DFT results

r2SCAN+rVV10 predicts that the reaction Si-H + HF → Si-F + H2 of one molecule with one Si-H bond in silicon-rich hydrogenated amorphous silicon nitride (SiN:H) with 13% H (modelled as Si52N56H16) (at one 1.47 Å bond picked for a low transition state, with the attacked Si bonded to 1 H and 3 N, and the leaving H to 1 Si) (remark: not checked against measurements; the glass is a bond-switching model) has an E(pre-reaction complex) − E(empty glass) − E(free molecule) of 0.85 eV. LAK on r2SCAN geometries predicts that an O atom (bonded to 2 Ga and 1 Zn; to 2 Ga and 2 Zn without the defect; 2.38 Å from the defect) at interstitial H (charge +1; as a hydroxyl; nearest metals Ga at 2.5 Å, Ga at 2.5 Å, Zn at 2.5 Å, Zn at 2.5 Å and Ga at 2.6 Å) in a-GaZnO (Ga:Zn = 5:1) (remark: such values missed their lab check; a learned potential made the glass; includes a lasting rearrangement of the glass; the sign means little, as η is near 1) has an oxygen-17 quadrupolar coupling C_Q of 3.91 MHz. B2GP-PLYP-D3(BJ)//ωB97X-D3(BJ) gives the gas-phase ion-pair formation e⁻ + SnMe2F → SnMe2⁺ + F⁻ + e⁻ (remark: not checked against measurements) a 0 K thermochemical limit for the reaction of 8.28 eV. RPBE + transition-state theory with a kT/h prefactor gives an As dangling bond (backed by one As, one Ga and one In) near the interface of Al2O3 on As-terminated In0.5Ga0.5As(001) (1.3 Å into the In0.5Ga0.5As from interface 1, the upper As-terminated (001) face of In0.5Ga0.5As against Al2O3, total charge 0, reaction: As-H + H2O → As-OH + H2) (remark: one path at one site in one model; an end point may not be fully relaxed; more than one step, with one saddle converged; not checked against measurements) an order of magnitude, log10(k/s⁻¹), of the forward rate with zero-point vibrational energy correction at 125 °C of -2.6 and an order of magnitude, log10(k/s⁻¹), of the forward rate with zero-point vibrational energy correction at 400 °C of 4.0.